Computed values

1. CaSiSe₃ (Pm-3m): r²SCAN mean atomic volume 23 Å^3/atom
2. MnCo₃Al₂ (Cmmm), under 8 GPa pressure: GGA-PBEsol unit-cell parameter a 3.920 angstrom, unit-cell parameter b 11.77 angstrom, lattice parameter c 2.800 angstrom, crystal density 7.345 g/cm^3, ⟨dNN⟩ 2.395 angstrom, mean first-shell distance ⟨R⟩ for the Co site 2.535 angstrom
3. CoWAs₂ (P6₃/mmc), with the lattice vectors of CoWP₂: HSE06 calculated VBM–CBM gap 0.0 eV
4. Ce₂Ru₂Al₂C (C2/m): GGA-PBEsol crystal density 7.137 g/cm^3, ⟨dNN⟩ 2.274 angstrom, unit-cell parameter a 10.77 angstrom, unit-cell parameter b 4.240 angstrom, lattice parameter c 7.089 angstrom, β (conventional cell) 128.0 degrees
5. C14H12Cl6Si2 (P-1): r2SCAN+D3(BJ) (remark: doubtful) directional harmonic mean hole mass ⟨1/mh*⟩⁻¹ 4.889 m_e
6. CoPt₄ (I4/mmm), biaxial ε∥ = +1.6%, (001) plane: GGA-PBEsol (remark: doubtful) magnetocrystalline anisotropy energy (MAE, easy axis positive) 0.166 meV/atom, magneto-crystalline anisotropy energy (MAE) per volume (positive values favour an easy axis) 1.850 MJ/m³, strain energy per atom 7.433 meV/atom
7. Y3Co2Pb3 (C2/m): MACE-MPA-0 (machine-learned potential) compression modulus 65 GPa
8. MnFe₄Pt₃Ni₄ (Pmmm): optB88-vdW (remark: doubtful: it includes the strain energy of another functional's geometry) heat of formation -0.1 eV per atom
9. KAlTe₂ (Immm): r2SCAN+D3(BJ) (remark: doubtful: it includes the strain energy of another functional's geometry) E − E(C2/c) 62.20 meV/atom
10. Au₃CuS₂ (I4₁/amd): r²SCAN directional harmonic mean hole mass ⟨1/mh*⟩⁻¹ 0.187 m_e
11. InYSe₂ (C2/c), with the lattice vectors of InBiSe₂: SG4 density of states within about 0.2 eV of the Fermi energy 0.357 states/eV per atom
12. RuCuZn₂ (Fm-3m): RPA@r2SCAN E − E(P4/mmm) 111.7 meV/atom
13. TiMnIrRu (P-43m): GGA-PBEsol net magnetic moment μ 1.0 Bohr magnetons per atom
14. Cu₂Bi₂ZrO₄SeS (Cmcm): r²SCAN crystal density 8.153 g/cm^3, ⟨dNN⟩ 2.318 angstrom, unit-cell parameter a 5.323 angstrom, unit-cell parameter b 23.36 angstrom, lattice parameter c 5.315 angstrom, ⟨dNN⟩ (Zr site, 8-fold coordination) 2.256 angstrom
15. AgAlHfSe₄ (I-4): HSE03 calculated VBM–CBM gap 2.5 eV
16. CdNbO₃ (R-3): HSE06 (remark: doubtful: it includes the strain energy of another functional's geometry) heat of formation -2.1 eV per atom